DFT results

cubic Ni$_2$MnIn (#225)
functional: PBEsol
lowest optical phonon at the zone centre (negative if imaginary): 157.3 cm⁻¹

Zr2TiSSe5 (Cm), -1% uniaxial strain along [010]
functional: PBE+D3(BJ)
calculated band gap: 0.0 eV

orthorhombic hafnium germanate (#65)
functional: GW (G0W0 from PBE)
calculated band gap: 3.4 eV

Sn3GeSSe7, sheet, -1% biaxial strain in its plane
functional: HSE06+D3(BJ)
remark: doubtful
ionization potential: 6.3 eV

orthorhombic ordered PdGe$_{0.5}$Si$_{0.5}$ (#31)
functional: SCAN
remark: doubtful: it includes the strain energy of another functional's geometry
formation energy: -0.6 eV/atom

trigonal ordered Al$_{0.25}$Ga$_{0.75}$N (#156), -1.5% uniaxial strain along [11-20]
functional: GFN1-xTB (tight binding)
remark: without LO-TO splitting
highest zone-center phonon: 524 cm-1

SnOS (P213)
functional: PBEsol
bulk modulus: 93 GPa

K2NiF4-type Sr$_2$ZrO$_4$, -2.4% uniaxial strain along [001], other dimensions held
functional: PBEsol
calculated band gap: 3.1 eV

hexagonal CsSr$_2$AsCl$_2$ (#187), +2.25% shear strain between [0001] and [1-100]
functional: GW (G0W0 from PBE)
calculated smallest direct gap: 1.081 eV

orthorhombic ordered SnS$_{0.25}$Se$_{0.5}$Te$_{0.25}$ (#25)
functional: PBEsol
volume: 27 Å³/atom

SnSi3C4 (P3m1), +3% biaxial strain in the (0001) plane
functional: PBEsol
energy relative to the unstrained cell: 29.82 meV/atom
mean in-plane stress, positive in tension: 12.88 GPa

orthorhombic Sb$_2$MnO$_5$ (#36)
functional: PBE+U
volume: 14 Å³/atom